DFT results

| Crystal | Case | Functional | Remark | Result |
|---|---|---|---|---|
| amorphous InGaZnO_x (In/Ga/Zn molar ratio 1/1/4) | Ga atom (neighbours O at 1.86, 1.86 and 1.87 Å; H at 1.53 Å; nearest metal Zn at 2.88 Å; 1.53 Å from the defect) at interstitial H (charge -1; as H on metal; nearest metals Ga at 1.5 Å, Ga at 2.3 Å, Zn at 2.5 Å, Zn at 3.0 Å and Ga at 3.1 Å) | HSE06 on r²SCAN geometries | such values missed their lab check; a learned potential made the glass; usually not the lowest form at this charge | ⁷¹Ga NMR quadrupolar coupling parameter C_Q -24.5 MHz; EFG asymmetry parameter η 0.22 |
| amorphous InGaZnO<sub>4</sub> | Ga atom (bonded to 4 O and 1 H; to 4 O without the defect; 1.87 Å from the defect) at interstitial H (charge -1; as H on metal; nearest metals Ga at 1.9 Å, In at 1.9 Å, Ga at 3.2 Å, Ga at 3.2 Å and Ga at 3.4 Å) | LAK on r²SCAN geometries | such values missed their lab check; a learned potential made the glass; usually not the lowest form at this charge; includes a lasting rearrangement of the glass | ⁷¹Ga NMR quadrupolar coupling parameter C_Q -13.9 MHz |
| amorphous InGaZnO_x (In/Ga/Zn molar ratio 5/1/6) | Ga atom (bonded to 4 O; 3.63 Å from the defect) at interstitial H (charge -1; as H on metal; nearest metals Zn at 1.6 Å, Zn at 1.7 Å, In at 2.7 Å, In at 3.4 Å and Ga at 3.6 Å) | r2SCAN | such values missed their lab check; a learned potential made the glass; usually not the lowest form at this charge; includes a lasting rearrangement of the glass; the sign means little, as η is near 1 | ⁷¹Ga NMR quadrupolar coupling parameter C_Q -17.1 MHz; EFG asymmetry parameter η 0.96 |
| Ga-Zn-O in the amorphous phase (Ga:Zn at. ratio 2:1) | Ga atom (bonded to 4 O; 3.92 Å from the defect) at interstitial H (charge -1; as a hydroxyl; nearest metals Ga at 2.4 Å, Zn at 2.4 Å, Ga at 2.7 Å, Ga at 2.9 Å and Ga at 2.9 Å) | r2SCAN | such values missed their lab check; a learned potential made the glass; metals trap two of the electrons, and in HSE06 such forms are almost never as stable as charge +1; includes a lasting rearrangement of the glass | ⁷¹Ga NMR quadrupolar coupling parameter C_Q -10.6 MHz; EFG asymmetry parameter η 0.55 |
| amorphous In-Ga-Zn oxide (In:Ga:Zn = 1:1:2) | Ga atom (bonded to 4 O; 3.81 Å from the defect) at interstitial H (charge +1; as a hydroxyl; nearest metals Zn at 2.5 Å, Zn at 2.6 Å, In at 2.7 Å, In at 2.8 Å and Ga at 2.9 Å) | LAK on r²SCAN geometries | such values missed their lab check; a learned potential made the glass; includes a lasting rearrangement of the glass | ⁷¹Ga NMR quadrupolar coupling parameter C_Q 12.9 MHz |
| amorphous In-Ga-Zn oxide (In:Ga:Zn = 1:3:2) | Ga atom (bonded to 4 O; 3.64 Å from the defect) at interstitial H (charge -1; as a hydroxyl; nearest metals Ga at 2.5 Å, Zn at 2.5 Å, Ga at 2.6 Å, In at 3.0 Å and Zn at 3.4 Å) | HSE06 on r²SCAN geometries | such values missed their lab check; a learned potential made the glass; metals trap two of the electrons, and in HSE06 such forms are almost never as stable as charge +1 | ⁷¹Ga NMR quadrupolar coupling parameter C_Q 15.9 MHz |
| In-Ga-O in the amorphous phase (In:Ga at. ratio 1:2) | Ga atom (bonded to 4 O; 3.80 Å from the defect) at an O vacancy (charge 0; the missing O was bonded to 1 In and 2 Ga; nearest metals Ga at 1.6 Å, Ga at 1.8 Å, In at 2.2 Å, Ga at 3.2 Å and Ga at 3.5 Å) | LAK on r²SCAN geometries | such values missed their lab check; a learned potential made the glass | ⁷¹Ga NMR quadrupolar coupling parameter C_Q 18.6 MHz |
| amorphous Ga<sub>2</sub>O<sub>3</sub> | Ga atom (bonded to 5 O at 1.82 to 2.32 Å), undefected host, quenched structure no. 4 | LAK on r²SCAN geometries | such values missed their lab check; a learned potential made the glass | ⁷¹Ga NMR quadrupolar coupling parameter C_Q -24.5 MHz |